Calculated properties

Compound  Symmetry  Case  Method  Valence band maximum below the vacuum level [eV]
BaZnO2  P3121  (0001) surface, ending in half a plane of Ba over O, from the bulk band edges  DFT-r2SCAN  4.28